First-principles data

We ran r2SCAN molecular dynamics on the recoil ejection of H from the surface of aminated monoclinic HfO2(001) with 3.8 bridging NH2 and 3.8 bridging OH per nm² (kick along the outward normal to the H atom, which has 1 H-O bond to the surface and lies 1.39 Å below the highest atom, 1.06 nm² cell at 0 K) (remark: not checked against measurements) and found that its recoil energy threshold is 5.85 eV and its threshold recoil energy divided by the unrelaxed removal energy is 1.12.
We ran r2SCAN molecular dynamics on the recoil ejection of Si from the surface of initially bare β-Si3N4(10-10), then modified (2 N replaced by 3 O: 3.0 per nm²) (kick along the outward normal to the Si atom, which has 2 Si-N and 2 Si-O bonds to the surface and lies 0.88 Å below the highest atom, 1.32 nm² cell at 0 K) (remark: not checked against measurements; it probably has to squeeze past another atom) and found that its recoil energy threshold is 20.9 eV and its threshold recoil energy divided by the unrelaxed removal energy is 1.23.
We ran r2SCAN molecular dynamics on the recoil ejection of AlF from the surface of (110) surface of aluminum, initially bare, with 13.3 fluorine atoms added per square nanometer (kick along the outward normal to the group AlF as a whole with ligands that it shared with its neighbours, which has 1 Al-Al, 5 Al-F and 1 F-Al bonds to the surface and whose Al lies 2.37 Å below the highest atom, 0.90 nm² cell at 0 K) (remark: this method missed its lab check on differences between elements' cohesive energies; it passes close to another atom; the threshold for a recoil of one of its atoms alone could be quite different) and found that its recoil energy threshold is 12.0 eV and its threshold recoil energy divided by the unrelaxed removal energy is 1.48.